{"formula": "an O vacancy near the interface of amorphous HfO2 on amorphous InGaZnO4", "case": "2.4 Å into the amorphous InGaZnO4 from interface 1, at a site bonded to 1 Ga + 2 In + 1 Zn", "xc": "HSE06", "remark": "one site in one model", "net spin moment (charge state 0) [μB]": 0.00, "shortest distance across the vacancy, Zn-In (charge state 0) [Å]": 3.14}
{"formula": "oxygen vacancy near the a-SiO2/a-InGaZnO4 interface (model 2)", "case": "distance to interface 2 = 4.4 Å, in a-SiO2, Si coordination number 2", "xc": "HSE06", "remark": "one site in one model", "net spin moment (charge state 0) [μB]": 0.00, "shortest distance across the vacancy, Si-Si (charge state 0) [Å]": 2.39}
{"formula": "interstitial H near the interface of monoclinic HfO2(001) on amorphous SiO2", "case": "6.3 Å into the amorphous SiO2 from interface 1, bonded to 1 O at charge +1, bonded to 1 Si at charge -1", "xc": "HSE06", "remark": "one site in one model", "net spin moment (charge state +1) [μB]": 0.00, "length of the H atom's shortest bond, to O (charge state +1) [Å]": 0.973, "intrinsic atomic orbital (IAO) charge of the H atom (charge state +1) [e]": 0.46}
{"formula": "substitutional Zr on the W site with an adjacent H adatom in freestanding single-layer 2H-WSe2", "xc": "HSE06", "remark": "the same atoms are lower as another defect; such sites, shapes and spins missed their lab check", "net spin moment (charge +1) [μB]": 0.0, "distance from the Zr atom to its nearest neighbour, H (charge +1) [Å]": 2.04, "Bader charge of the Zr atom (charge +1) [e]": 1.75, "distance from the H atom to its nearest neighbour, Se (charge +1) [Å]": 1.59, "Bader charge of the H atom (charge +1) [e]": -0.10, "net spin moment (charge 0) [μB]": 1}
{"formula": "O-deficient site (V_O) with added N close to the a-HfO2/a-In3GaZn2O8 interface", "case": "at a depth of 6.4 Å in amorphous In3GaZn2O8 from interface 1", "xc": "HSE06", "remark": "one site in one model", "net spin moment (charge state +2) [μB]": 1, "length of the N atom's shortest bond, to O (charge state +2) [Å]": 1.329, "intrinsic atomic orbital (IAO) charge of the N atom (charge state +2) [e]": -0.30, "largest Hirshfeld spin of one atom, on N (charge state +2) [μB]": 0.60}
{"formula": "near-interfacial V_O defect containing 2 added H atoms, a-Al2O3 on a-InGaZnO4", "case": "at a depth of 0.2 Å in amorphous InGaZnO4 from interface 1", "xc": "HSE06", "remark": "one site in one model; the passivant doesn't stay bonded at the defect; its depth differs with its charge", "net spin moment (charge state +4) [μB]": 0.00}
{"formula": "interstitial H near the interface of nitrided SiO2 on 4H-SiC(11-20)", "case": "z = 3.8 Å into a-SiO2 (z = 0 at interface 2), nearest bonded atoms 1 N at q = +1 and 1 Si at q = -1", "xc": "HSE06", "remark": "one site in one model", "net spin moment (charge state -1) [μB]": 0.00, "length of the H atom's shortest bond, to Si (charge state -1) [Å]": 1.491, "intrinsic atomic orbital (IAO) charge of the H atom (charge state -1) [e]": -0.23}
{"formula": "single S atom on freestanding graphene with a pore formed by removing one C₆ ring and replacing the 6 edge atoms with O", "case": "at the TS for diffusion through the layer", "xc": "rev-vdW-DF2 on r2SCAN+rVV10 geometries", "net spin moment [μB]": 2}